DFT results

Formula, Space group, System, Functional, Remark, Result
ilmenite-type MnNiO3, -, -, "HSE06, on the structure from r2SCAN+U, of the electrons alone, at long wavelengths", -, refractive index in HSE06 2.543; birefringence in HSE06 0.151
TaLuP2(10-14), P63/mmc, -, r²SCAN, -, work function 3.74 eV
AlAuZn2Se4, I-42m, -, r²SCAN, -, net magnetic moment 0.00 μB per atom
GaInSe3, Cc, "bands: hse06, direction: fastest, kelvin: 300, field: 100, length: 50, height: 1.2", "ensemble Monte Carlo (on r2SCAN's valleys corrected by HSE06, with an input set by hand)", with an input chosen by hand, maximum drift velocity of electrons 1.57 10⁷ cm/s; field at which electrons reach 90% of their maximum velocity 24 kV/cm; field at the electrons' peak velocity 31 kV/cm; fall of the electrons' velocity between the field of its maximum and twice that field 31 %; drift velocity of electrons at 100 kV/cm 0.82 10⁷ cm/s; mean energy of electrons at 100 kV/cm 1.039 eV